Task: estimate the DFT (r2SCAN) result for diffusion of the interstitial O along the (101)[010] symmetric tilt grain boundary in θ-CuAl2 (remark: not checked against measurements; a lower structure of the clean boundary exists).
Answer: defect segregation energy with respect to bulk CuAl2 (negative = bound) -0.54 eV

Task: estimate the RPBE result for diffusion of the pair of substitutional S and a vacancy on Al sites along the coincidence interface of Al-terminated θ-CuAl2(001) with TiN(001) (coincidence-site match of 1:4 surface cells, θ = 0°, TiN strain 0.3%, 0.3%) (remark: the same calculation in r2SCAN missed its lab check; an idealized interface).
Answer: defect segregation energy with respect to bulk CuAl2 (negative = bound) -0.65 eV